compound & system & theory & center–ligand internuclear distance R(Al–H) [Å] & R_Al–As [Å] & As-Al-H bond angle [degrees] & θ(H–Al–H) [degrees] \\
\hline
gaseous AlH2(AsH3)⁺ & singlet, cation of: (arsine)dihydridoaluminium & ωB97X-D3(BJ) & 1.555 & 2.536 & 109 & 142 \\